threefold vacancy beside Sr in HfO2 at Δμ(O) = −3.9 eV / VASP (PBEsol, Makov-Payne) / optical depth of the first electron: 1.95 eV / correlation energy U: 0.812 eV / binding energy: 1.79 eV